First-principles data

C4H5O2N3 (P21, monoclinic); r²SCAN+rVV10; nearest neighbours (H–N) 1.01 Å; nearest neighbours (C–H) 1.08 Å; nearest neighbours (C–O) 1.26 Å; nearest neighbours (C–N) 1.32 Å; nearest neighbours (C–C) 1.39 Å
Sc2NiRh (P4/mmm, tetragonal); DFT-r2SCAN; nearest neighbours (Sc–Ni) 2.74 Å; nearest neighbours (Sc–Rh) 2.77 Å
Zr5CoSn3 (P63/mcm, hexagonal); DFT-r2SCAN; nearest neighbours (Zr–Co) 2.63 Å; nearest neighbours (Zr–Zr) 2.92 Å; nearest neighbours (Zr–Sn) 2.98 Å
Y4SbAs2 (Cmcm, orthorhombic); r²SCAN+rVV10; nearest neighbours (Y–As) 2.78 Å; nearest neighbours (Y–Sb) 3.04 Å
Sr18Ni13O42 (P1, triclinic); r²SCAN+U; nearest neighbours (Ni–O) 1.81 Å; nearest neighbours (Sr–O) 2.39 Å
RaAu2F12 (P-4m2, tetragonal); r²SCAN+rVV10; nearest neighbours (Au–F) 1.89 Å; nearest neighbours (Ra–F) 2.86 Å
SrCa2Zn4 (Immm, orthorhombic); DFT-r2SCAN; nearest neighbours (Zn–Zn) 2.59 Å; nearest neighbours (Ca–Zn) 3.11 Å; nearest neighbours (Sr–Zn) 3.34 Å
Mg2Pd21P6 (Fm-3m, cubic); DFT-r2SCAN; nearest neighbours (Pd–P) 2.34 Å; nearest neighbours (Pd–Pd) 2.65 Å; nearest neighbours (Mg–Pd) 2.76 Å
Lu-123 (Ba2LuCu3O7); DFT-r2SCAN; nearest neighbours (Cu–O) 1.85 Å; nearest neighbours (Lu–O) 2.35 Å; nearest neighbours (Ba–O) 2.72 Å
BaYIn (P4/nmm, tetragonal); DFT-r2SCAN; nearest neighbours (Y–In) 3.21 Å; nearest neighbours (Ba–In) 3.72 Å
TbFe2B2 (I4/mmm); DFT-r2SCAN; nearest neighbours (Fe–B) 2.06 Å; nearest neighbours (Tb–B) 2.83 Å
Hf4AuC2 (Cmcm, orthorhombic); DFT-r2SCAN; nearest neighbours (Hf–C) 2.27 Å; nearest neighbours (Hf–Au) 2.72 Å